potassium tetrafluoropalladate(II) (P4/mmm, no. 123) | PET-MAD-S 1.6 (machine-learned potential) | lowest optical phonon frequency at Γ (imaginary shown as negative) 112.5 cm-1